DFT results

crystal, symmetry, functional, result
ZnSrOSe, "P6_3mc, No. 186", r2SCAN+rVV10, ρ_calc 5.06 g/cm3; energy relative to competing phases 3 meV atom⁻¹; cohesion energy 4.32 eV/atom
Hg2Tl7, P-3m1, r2SCAN+rVV10, ρ_calc 11.90 g/cm3; energy relative to competing phases 5 meV atom⁻¹; cohesion energy 1.98 eV/atom; electronic density of states at the Fermi level N(EF) 0.38 per eV per atom
zirconium triselenide, "P2_1/m, No. 11", r2SCAN+rVV10, ρ_calc 5.66 g/cm3; energy relative to competing phases -62 meV atom⁻¹; cohesion energy 4.76 eV/atom
InDy2Ge2, "P4/mbm, No. 127", r2SCAN, ρ_calc 8.65 g/cm3; energy relative to competing phases 0 meV atom⁻¹; electronic density of states at the Fermi level N(EF) 0.45 per eV per atom